Task: estimate the WC result for S replacing O (S_O) (next to 1 Ti) in K2Ti2O5 (C2/m) (1 of 20 replaced) (remark: doubtful: it includes the strain energy of another functional's geometry).
Answer: substitution energy E_sub 2.56 eV

Task: estimate the PET-OMAD-S (machine-learned potential) result for Re replacing Si (Re_Si) in fluorite-type CoSi2 (Fm-3m) (1 of 16 replaced).
Answer: substitution energy E_sub 1.04 eV